Simulation summary

Pt2Nb3TiTa2 (space group C2, No. 5) by HSE06 (remark: doubtful: it includes the strain energy of another functional's geometry) -> ΔEf -0.58 eV per atom